Computed values

## Ti4CdCu (space group Cmmm, no. 65)
r2SCAN results
density of states within about 0.4 eV of the Fermi energy: 0.891 states/eV per atom

## Mg3Pt12Ag (space group P4/mmm), In substituting for Mg (site 1 of 2), 1 in 6
r2SCAN results
density of states within about 0.4 eV of the Fermi energy: 0.735 states/eV per atom

## Sr2Ir4AlGe3 (space group P-4m2, no. 115)
r2SCAN results
density of states within about 0.4 eV of the Fermi energy: 0.406 states/eV per atom

## Sc3Pd12Sn (space group P4/mmm, no. 123)
r2SCAN+D3(BJ)-ATM results
density of states within about 0.4 eV of the Fermi energy: 0.571 states/eV per atom

## Ta2Ru5Co (space group P4/mmm, no. 123), niobium substitutional on tantalum (next to 4 Co and 8 Ru), 25% Nb
r2SCAN results
density of states within about 0.4 eV of the Fermi energy: 1.082 states/eV per atom

## Fe3Te4 (space group R-3), P substituting for Te (3-fold site), 1 in 16
LDA results
density of states within about 0.4 eV of the Fermi energy: 0.869 states/eV per atom
spin polarisation of the electronic states near the Fermi level: 4.99 %
total magnetization of the cell: 20.01 Bohr magnetons
maximum local spin moment: 1.942 Bohr magnetons

## Ca2PtAu (space group Fm-3m), Na substituting for Ca, 1 in 16
r2SCAN+SOC results
density of states within about 0.4 eV of the Fermi energy: 0.431 states/eV per atom

## Hf6Zr2Mn (space group P-62m, no. 189)
TM results
density of states within about 0.4 eV of the Fermi energy: 1.151 states/eV per atom

## SrMgCu2 (space group P63/mmc, no. 194)
SG4 results
density of states within about 0.4 eV of the Fermi energy: 0.471 states/eV per atom

## Zr2Ti5N7 (space group R-3m, no. 166)
r2SCAN results
density of states within about 0.4 eV of the Fermi energy: 0.394 states/eV per atom

## Mg5Ag6Al (space group C2/m, no. 12), neutral antisite aluminum on the silver sublattice (next to 6 Ag, 1 Al and 7 Mg), 24-atom cell
r2SCAN results
density of states within about 0.4 eV of the Fermi energy: 0.260 states/eV per atom

## Hf2NbPd9 (space group P4/mmm, no. 123)
AM05 results
density of states within about 0.4 eV of the Fermi energy: 0.766 states/eV per atom